First-principles data

- RhSi (rhodium monosilicide) (space group Pnma), V_Si–I complex, I next to 6 Rh and 4 Si: r²SCAN energy quantum of the softest of the three localised iodine vibrations with the host held fixed 21 meV, I vibrational energy ħω (middle of three modes, frozen host lattice) 23 meV, energy of the highest of the three local vibrational modes of I in a frozen host lattice 25 meV